Calculated properties

1. monoclinic dilithium carbonate [C2]: r²SCAN+rVV10 theoretical density 2.10 g/cm³, cohesive energy (E_coh) 5.27 eV per atom [measured: Li2CO3 (C2/c): density 2.11 g/cm³ (273 K)]